Simulation summary

crystal  symmetry  system  method  remark  result
Ba3Ti2SnO9  Cmm2  -  HSE06  -  theoretical largest energy gap near the Fermi level 3.996 eV; theoretical E_LUMO − E_HOMO 3.996 eV
Ga7AlAs2Sb6  Pm  neutral Sb vacancy (site 2 of 6), 32-atom cell, from the pure elements  vdW-DF-cx  doubtful: it includes the strain energy of another functional's geometry  E_form 2.12 eV
Pt2Al  -  (100) film, about 11 Å thick, with Au for the outermost Pt  HSE06  -  WF 4.60 eV
YPtSi  Pnma  Lu substituting for Y, 1 in 8  optB88-vdW  doubtful: it includes the strain energy of another functional's geometry  substitution energy E_sub 0.16 eV